optB86b-vdW on r2SCAN geometries predicts that Al on Pd's site in Pd2Si (P-62m) (the lowest of the inequivalent sites, rich limits set by the pure elements or spontaneous vacancies, ignoring other compounds) (remark: not checked against measurements) has a dissolution energy of Al from bulk Al (Pd-rich) of 0.44 eV and a dissolution energy of Al from bulk Al (Si-rich) of -0.57 eV. transition-state theory with Eckart tunneling on ωB97M-V//ωB97X-D3(BJ) gives the gas-phase abstraction Co(EtCp)2 + H → Co(cyclo[C(CH2CH2)CHCHCHCH])(EtCp) + H2 (remark: not checked against measurements) a log10 of the high-pressure-limit rate constant (cm³ molecule⁻¹ s⁻¹) at 100 °C of -16.1, a log10 of the high-pressure-limit rate constant (cm³ molecule⁻¹ s⁻¹) at 200 °C of -15.0, a log10 of the high-pressure-limit rate constant (cm³ molecule⁻¹ s⁻¹) at 300 °C of -14.2 and a log10 of the high-pressure-limit rate constant (cm³ molecule⁻¹ s⁻¹) at 400 °C of -13.6. PBEsol ΔSCF on r2SCAN+rVV10 geometries predicts that an N atom (in C8H25N4Zr; bonded to 2 C and Zr; one of 3 alike) of reacted Zr(NMe2)4 (turned into C8H25N4Zr (with H from the slab, on O)) on a-Al2O3 functionalized with OH at 7.2 groups/nm² (coverage 0.45 × 10¹⁴ cm⁻²) (remark: its lab check passed, but had no case like this; one small patch, and a learned potential made the glass; the surface is metastable, as it has a lower form; other products may be lower) has a N 1s BE (vs. E_vac of the adsorbate-free surface, one-point calibration to experiment) of 402.47 eV. PBE0-D3(BJ)/SMD//B3LYP-D4 with 12 explicit outer waters gives the binding of C2O4²⁻ to [Ru(C2O4)(H2O)4] in water to give [Ru(C2O4)2(H2O)2]²⁻ and 2 H2O (ligand, in any protonation state: oxalate) (remark: the same calculation in ωB97M-V/SMD missed its lab check; the method's mean absolute error on like measurements is 3.3 log units) a log10 of the stability constant at 25 °C of 4.2. RPBE on r2SCAN+rVV10 geometries predicts that a shorted capacitor of polar (Pca21) Hf0.5Zr0.5O2 (001) between Ti-ended TiN(111) electrodes (8 cation planes thick, ordered alloy, rock-salt TiN strained to fit the film, single domain, polarization counted from cubic fluorite, with Ge in place of all the outermost cations at its top interface, polarized toward the top interface) (remark: the same calculation in HSE06 missed its lab check; an interface reacted) has a Schottky barrier for electrons Φ_Bn (P away from the contact) of 0.90 eV, an n-type Schottky barrier with polarisation pointing towards the interface of 1.59 eV, a φ_Bp at the interface where P points from the electrode into the film of 3.29 eV and an E_F − E_V at the interface that the polarisation points towards of 2.61 eV. r²SCAN gives O vacancy in the vicinity of the a-SiO2/a-La2O3 interface (z = 4.0 Å into a-La2O3 (z = 0 at interface 2), bonding neighbors: 4 La) (remark: one site in one model; shallow levels aren't counted; the defect moves or rebonds away from this site; a lower structure may be missing) a stable charge state at the VBM of amorphous La2O3 of 2 e and an equilibrium charge state at E_F = E_C in a-La2O3 of -1 e. HSE06 on r2SCAN geometries gives an In atom (bonded to 5 O at 2.04 to 2.24 Å) in a-In–Ga–Zn–O with cation ratio In:Ga:Zn = 1:3:2 (melt-quench model no. 8, without defects) (remark: such values missed their lab check, which had only other elements; a learned potential made the glass) a nuclear quadrupole interaction constant C_Q(¹¹⁵In) of 269 MHz. HSE06 ΔSCF on r2SCAN+rVV10 geometries predicts that an F atom (bonded to C; F-C 1.34 Å; one of 3 alike) of intact adsorbed hexafluoroacetylacetone (enol) on bare amorphous InGaZnO4 (coverage 0.86 per nm²) (remark: not checked against measurements; one small patch, and a learned potential made the glass; at best metastable, as a reacted form is lower; a bond of the surface opens) has a F 1s binding energy shift with respect to F bonded to C in Hhfac vapor, average of 3 like atoms of -0.94 eV. B3LYP-D4/C-PCM predicts that the third intermediate in the aqueous cleavage of the Si-O bond of Si(OH)3-OH by water (helped by HF) (3 further explicit waters, etchant at 1 mol/L, associative path; at this point: adduct) has a r(Si–O_leaving) of 2.017 angstrom. r2SCAN+rVV10 gives the reaction B-N + HBr → B-Br + H-N of one molecule with one B-N bond in a-BN (sp²) (prior to adsorption, one representative bond of length 1.46 Å between the B to be attacked (bound to 3 N) and the leaving N (bound to 3 B, at 121° and 129° to the bond)) (remark: the glass is a bond-switching model) a net Bader charge of the boron atom under attack of 2.26 e and a net Bader charge on the departing N of -2.27 e. optB88-vdW on rev-vdW-DF2 geometries gives an ordered monolayer of the phosphonic acid C12H27O3P (R-PO(OH)2 → RPO3H* + ½ H2, R = dodecyl) on bare Ru(0001) (3.17 molecules per nm², 1 per cell) (remark: not checked against measurements; noisy by about 0.05 eV) a bare-surface work function Φ_0 of 5.32 eV. collision-limit rate theory on ωB97M-V//ωB97X-D3(BJ) gives the protonolysis reaction InF3(g) + CH3CH2OH(g) → In(CH3CH2O)F2(g) + HF(g) (remark: this method missed its lab check on rates; no saddle was found, and the real rate may be far lower; the pair may be trapped as a complex) a log10 k_∞ at 100 °C (upper limit, k_∞ in cm³ molecule⁻¹ s⁻¹) of -12.5, a log10 k_∞ at 200 °C (upper limit, k_∞ in cm³ molecule⁻¹ s⁻¹) of -12.0, a log10 k_∞ at 300 °C (upper limit, k_∞ in cm³ molecule⁻¹ s⁻¹) of -11.6 and a log10 k_∞ at 400 °C (upper limit, k_∞ in cm³ molecule⁻¹ s⁻¹) of -11.4.